Ti3NbN (space group Pm-3m) by AM05 -> density of states within about 0.4 eV of the Fermi energy 0.692 states/eV per atom
HfSe2BrCl (space group P1) by rVV10 -> atomic volume 26.9 A^3/atom
Ta3Pd2Zn (space group P4mm), on the lattice of Zr3Pd2Zn by optB86b-vdW -> density of states within about 0.2 eV of the Fermi energy 0.800 states/eV per atom
Ag2CO3 (space group P21/m), +1.5% biaxial strain in the (010) plane, other dimensions held by DFT (r2SCAN) -> ΔE vs. the undeformed cell 2.480 meV atom⁻¹, average of the two in-plane principal stresses (tension taken as positive) 2.012 GPa
NbRu2 (space group I4/mmm) by DFT (r2SCAN) -> density of states within about 0.2 eV of the Fermi energy 0.763 states/eV per atom, average Fermi velocity 4.538 10⁵ m/s, direction-averaged Drude plasma frequency 5.944 eV, basal-plane Drude plasma energy ħω_p 6.780 eV, c-axis Drude plasma frequency 3.748 eV, ⟨ρλ⟩ (orientational average) 8.659 10⁻¹⁶ Ω m²
SrZn2In (space group F-43m), on the lattice of SrMg2In by rSCAN (remark: doubtful) -> average Fermi velocity 8.437 10⁵ m/s
MnZnS2 (space group P-4m2) by r²SCAN+SOC -> CBM effective mass 0.28 m₀
MnCr2Se4 (space group P-1), -1% biaxial strain in the (001) plane by DFT-PBEsol -> net spin moment 0.00 Bohr magnetons per atom
ordered CdS0.2Se0.6Te0.2 (space group R3m) by PET-MAD-S 1.6 (machine-learned potential) -> atomic volume 29.3 A^3/atom
bcc Ba, -1.5% biaxial strain in the (001) plane by DFT (r2SCAN) -> basal-plane ρe-ph at room temperature 25.31 μΩ-cm, c-axis ρe-ph at room temperature 24.41 μΩ-cm, λep 0.224, electron MFP at room temperature 13.40 nm; vs experiment: unstrained Ba (Im-3m): resistivity = 36 μΩ cm (293 K)
KInS (space group P21/m), +1% biaxial strain in the (001) plane by DFT (r2SCAN) -> a 6.177 Å, lattice parameter b 4.470 Å, c 7.373 Å, density ρ 3.331 g/cc, average distance from each atom to its closest neighbor 2.828 Å, shortest bond length from In to its first coordination sphere 2.635 Å
RbKPtH2 (space group R3m) by EV93 -> average high-frequency dielectric constant 3.119, static refractive index n(0) averaged over directions 1.766, optical anisotropy Δn (ne − no) -0.106
B4N2PAs (space group P3m1), at 3 GPa by hybrid DFT (HSE06) (remark: doubtful) -> computed lowest direct band-gap energy E_dir 0.650 eV
Ba4Tl3InP4 (space group Cm) by hybrid DFT (HSE06) -> computed lowest direct band-gap energy E_dir 1.312 eV, mh* (harmonic average over directions) 0.456 m₀
Ca6AgAuAl4 (space group I4/mmm), on the lattice of Ca6AgAuIn4 by DFT-PBEsol -> average distance from each atom to its closest neighbor 3.203 Å, mean distance between the aluminum site and the 14 closest atoms 3.457 Å
InAl2As2P (space group P3m1) by DFT-PBEsol -> wavenumber of the lowest-lying optical phonon at the Brillouin zone centre (negative if imaginary) 49.43 cm-1